DFT results

Crystal, Symmetry, Case, Method, Remark, Result
Mn₃FePt₄, P4/mmm, at the lattice parameters of Mn₃FeCo₄, TASK, -, density of states within about 0.2 eV of the Fermi level 0.548 states/eV per atom; spin polarisation near the Fermi level -61.79 %; largest spin moment on one atom 3.930 μB
Pt₂RuAl₄, R3m, -, r2SCAN+rVV10, "doubtful: the average over energy may be far from the value at the Fermi level itself, and can even change the other way", density of states within about 0.2 eV of the Fermi level 0.533 states/eV per atom
Zr₄RuAu, P4/mmm, -, GGA-PBEsol, -, density of states within about 0.2 eV of the Fermi level 0.615 states/eV per atom
BiNiO₃ (bismuth nickelate), Pm3̄m, -, r²SCAN, -, density of states within about 0.2 eV of the Fermi level 0.235 states/eV per atom; energy relative to the R-3c structure 75.86 meV/atom
Sr₂UCoO₆, Fm3̄m, -, PBEsol+U, doubtful, density of states within about 0.2 eV of the Fermi level 0.508 states/eV per atom; spin polarisation near the Fermi level -99.91 %
Mg₄AuCu₂Ga, R3̄m, -, vdW-DF, -, density of states within about 0.2 eV of the Fermi level 0.271 states/eV per atom
SnGeTe3, P-31m, -, LDA+SOC, -, density of states within about 0.2 eV of the Fermi level 0.411 states/eV per atom
CrRu₂Ir₆, C2/m, "(001) plane strained biaxially by +1.6%, remaining dimensions unchanged", r²SCAN, -, "density of states within about 0.2 eV of the Fermi level 0.909 states/eV per atom; energy relative to the unstrained cell 17.63 meV/atom; mean in-plane stress, positive in tension 12.12 GPa"
Ag2NiAl4, R-3m, -, r²SCAN, -, density of states within about 0.2 eV of the Fermi level 0.270 states/eV per atom; shear modulus (Hill average) 38.30 GPa; Young's modulus (Hill average) 103.4 GPa; elastic constant C11 179.8 GPa; elastic constant C12 96.75 GPa; elastic constant C13 68.88 GPa
Pt₂AgIn₄, R3̄m, -, r²SCAN, -, density of states within about 0.2 eV of the Fermi level 0.400 states/eV per atom; shear modulus (Hill average) 22.13 GPa; Young's modulus (Hill average) 61.05 GPa; elastic constant C11 102.6 GPa; elastic constant C12 73.17 GPa; elastic constant C13 67.57 GPa
GaB₃N₃As, P3m1, -, LDA, -, density of states within about 0.2 eV of the Fermi level 0.111 states/eV per atom
TiNiCo2, P4/mmm, -, r²SCAN, doubtful, density of states within about 0.2 eV of the Fermi level 0.521 states/eV per atom; mean Fermi velocity 3.112 10⁵ m/s; spin polarisation near the Fermi level -86.73 %; shear modulus (Hill average) 97.23 GPa; Young's modulus (Hill average) 248.8 GPa; elastic constant C11 297.2 GPa
MgHg₂ZnO₄, Pmm2, -, HSE06+D3(BJ), -, density of states within about 0.2 eV of the Fermi level 0.051 states/eV per atom
SmCoSi, P4/nmm, -, PBEsol+SOC, -, "density of states within about 0.2 eV of the Fermi level 3.191 states/eV per atom; largest spin moment on one atom 5.436 μB; largest orbital moment on one atom, in size 1.702 μB"
AuPd₂In₂, I4mm, at the lattice parameters of AuCu₂In₂, LDA, -, density of states within about 0.2 eV of the Fermi level 0.427 states/eV per atom
Ta₃Mo₄, R3m, -, r²SCAN, -, density of states within about 0.2 eV of the Fermi level 0.502 states/eV per atom